Simulation summary

1. MoHf5N6 (space group C2/m): DFT (r2SCAN) 11 component of the elastic stiffness tensor in Voigt notation 479 GPa, 12 component of the elastic stiffness tensor in Voigt notation 182 GPa, 13 component of the elastic stiffness tensor in Voigt notation 205 GPa, 22 component of the elastic stiffness tensor in Voigt notation 450 GPa, 23 component of the elastic stiffness tensor in Voigt notation 212 GPa, 33 component of the elastic stiffness tensor in Voigt notation 432 GPa
2. MgBa2Te3O12 (space group R-3m): DFT (r2SCAN) compression modulus 85 GPa
3. FrCuF3 (space group P4/mbm): DFT (r2SCAN) absolute value of the spin moment μ_S at the Cu site (SOC included) 0.70 Bohr magnetons
4. Co3Zn2O8 (space group P-1): r2SCAN+U formation energy -1.15 eV atom⁻¹
5. Rh4TaMg3 (space group Pmmm): DFT (r2SCAN) Ta-site V_zz 11.4 ×10²¹ V/m², EFG asymmetry (Ta) 0.04, abs(C_Q) for Ta 870 MHz, highest Ta NQR frequency 186 MHz
6. SnAgTeSe (space group R-3m): r2SCAN+rVV10 silver 4d occupation number per atom 9.8, band center ε_4d − E_F of occupied Ag states -4.31 eV, tin 5s occupation number per atom 1.7, band center ε_5s − E_F of occupied Sn states -6.53 eV, tin 5p occupation number per atom 2.0, tellurium 5s occupation number per atom 1.8
7. C3H10N2O2 (space group Pna2_1): r2SCAN+rVV10 splitting of the top two valence bands 0.00 eV
8. RbCaPbF7 (space group Cmcm): DFT (r2SCAN) energy above the convex hull 0.0 meV per atom, cohesive energy per atom 4.17 eV atom⁻¹, crystallographic density D_x 4.60 g/cm3, formation enthalpy with spin-orbit coupling -2.965 eV atom⁻¹
9. Ga2Pt2LaSr (space group P-3m1): DFT (r2SCAN) (remark: metallic, and in good metals electrons carry most of the heat) electron thermal conductivity k_e at 300 K (WF law) 25 W m⁻¹ K⁻¹, Pugh ratio (K/G) 3.43, longitudinal wave speed c_L 3.44 km s⁻¹, transverse sound velocity 1.58 km s⁻¹, average sound velocity 1.78 km s⁻¹, Debye temperature θ_D 185 K, theoretical minimum κ_L 0.45 W m⁻¹ K⁻¹
10. Ru3La5 (space group P-1), 99Ru Mössbauer effect: DFT (r2SCAN) mean isomer shift δ with respect to metallic ruthenium 0.06 mm/s
11. TcKH2Br8 (space group P-1): r2SCAN+rVV10 effective mass of electrons 3.30 m0
12. Rh5Ni5Cr2 (space group C2/m): DFT (r2SCAN) average atomic basin volume of chromium from Bader analysis 9.9 Å3, average atomic basin volume of nickel from Bader analysis 10.9 Å3, average atomic basin volume of rhodium from Bader analysis 14.9 Å3